When a Mg substitutional on Si next to a P substitutional on C (MgSi–PC) in 4H-SiC (4H polytype, charge +2, spin 3/2, on the quasi-cubic site of C and the quasi-cubic site of Si, about C3v symmetry, nucleus: C with 4 Si at 1.93 to 1.97 Å and 1 Mg at 2.36 Å, 3.15 Å from the atom with the most spin) is calculated with HSE, the principal ¹³C hyperfine coupling constant of smallest magnitude is 8.38 MHz, the intermediate-magnitude principal value of the ¹³C hyperfine tensor is 10.2 MHz, the ¹³C hyperfine tensor eigenvalue with the largest absolute value is 10.2 MHz and the core-polarization correction to the ¹³C Fermi-contact hyperfine coupling is -2.19 MHz.